Computed values

CsAlH (R-3m) by r2SCAN+rVV10 → minimum Al–H interatomic distance 1.71 angstrom, minimum Cs–H interatomic distance 2.89 angstrom